Within r²SCAN, CoB [No. 62] is found to have a N(E) within ~0.2 eV of EF of 0.172 states/eV per atom.
Within HISS+SOC, the Al4PtGe (101) surface [No. 123] (10.3 Å slab) is found to have a N(E) within ~0.2 eV of EF of 0.120 states/eV per atom.
Within HSE06, MnTl2Cl2Br4 [No. 139] is found to have a net magnetization of 0.33 μB/atom.
Within LAK, ordered Cs3Ta0.5Nb0.5Po4 [No. 215] (remark: doubtful: it includes the strain energy of another functional's geometry) is found to have an enthalpy of formation of -0.71 eV/atom.
Within PBEsol+SOC, V substituting for Al in zinc-blende AlP [F-43m] (1 in 27) is found to have a net spin magnetisation per cell of 1.999 μB, a largest local magnetic moment (spin contribution) of 1.776 μB and a largest magnitude of the atomic orbital moment μL of 0.038 μB.
Within SG4, ZnPtZr [No. 189] is found to have a calculated E_gap of 0.00 eV.
A Mg atom occupying an Ag lattice site in AlCu5AgPt [No. 160] (1 of 4 replaced) was studied in MACE-MPA-0 (machine-learned potential), where its substitutional energy equals -1.19 eV.
A Co atom occupying a Pd lattice site (6-fold site) in TlPd2Se3 [No. 164] (1 of 12 replaced) was studied in PET-OMat-S (machine-learned potential), where its substitutional energy equals 0.27 eV.
Within GGA-PBEsol, a Zr atom occupying a Lu lattice site (site 2 of 3) in Lu2Te3 [No. 148] (1 of 12 replaced) (remark: doubtful) is found to have a substitutional energy of 1.34 eV.
A neutral In-on-Ti antisite defect in InPdTi [No. 194] (36-atom simulation cell, with respect to the elemental phases) was studied in r²SCAN (remark: doubtful), where its energy of formation equals 0.82 eV.
Within r2SCAN+D4, an In atom occupying a Zn lattice site (site 1 of 2) in GaZn2Ag [No. 160] (12.5% In doping) is found to have a N(E) within ~0.4 eV of EF of 0.295 states/eV per atom.
Li3TaNb2Co3Al3 [Cc] was studied in r2SCAN+rVV10, where its calculated E_gap equals 0.19 eV.